[rev-vdW-DF2//r2SCAN+rVV10] amorphous SiO2 with 4.1 OH per nm², imidazole adsorbed, 1.45 nm² cell (remark: not checked against measurements; one patch of a glass that a learned potential made; the slab has a lower form): molecular adsorption energy (negative if bound) = -1.28 eV
[HSE06-D3(BJ)//r2SCAN+rVV10] amorphous Si3N4 with 4.3 NH2 and 4.3 NH per nm², MoO2Cl2 adsorbed on a full inhibitor layer of acetic acid (bound by AcOH + NH2* → C2H3O2* + NH3; 4.3 per nm²), less one molecule per cell,, 1.16 nm² cell (remark: not checked against measurements; one patch of a glass that a learned potential made; the slab has a lower form): molecular adsorption energy (negative if bound) = -1.41 eV
[rev-vdW-DF2//r2SCAN+rVV10] clean (0001) surface of ruthenium, tetrakis(dimethylamido)hafnium adsorbed on a full inhibitor layer of butanethiol (bound by BuSH → C4H9S* + ½ H2; 5.7 per nm²), 1.57 nm² surface unit cell (remark: not checked against measurements): molecular adsorption energy (negative if bound) = -0.49 eV
[r2SCAN+rVV10] clean (110) surface of tungsten, bis(cyclopentadienyl)dimethylhafnium adsorbed on a full inhibitor layer of butylphosphonic acid (bound by BuPO3H2 → PC4H10O3* + ½ H2; 5.4 per nm²), 1.48 nm² surface unit cell (remark: not checked against measurements): molecular adsorption energy (negative if bound) = -0.61 eV